| compound | system | functional | remark | change in s-orbital occupation in the atomic sphere relative to the same atom in the defect-free structure |
|---|---|---|---|---|
| InGaZnO4 with an amorphous structure | Ga atom (with a share of the trapped electrons; neighbours O at 1.87, 1.93, 1.97 and 2.28 Å; nearest metal Ga at 2.51 Å; 1.59 Å from the defect) at an O vacancy (charge 0; the missing O was bonded to 1 In and 2 Ga; nearest metals Ga at 1.6 Å, Ga at 1.8 Å, In at 2.3 Å, Zn at 2.9 Å and Zn at 3.0 Å) | r2SCAN | a learned potential made the glass | 0.07 |